When a germanium-on-silicon substitution paired with a magnesium-on-silicon substitution (Ge_Si–Mg_Si) in 4H-silicon carbide (space group P6_3mc) (at the h site of Si and the k site of Si, spin moment 2 μB in charge state 0 and 1 μB in charge state -1) is calculated with HISS (remark: the pair isn't bound at some charges), the ΔQ (0/-1) is 0.82 amu^½ Å and the ΔR_max between charge states 0 and -1 is 0.07 angstrom.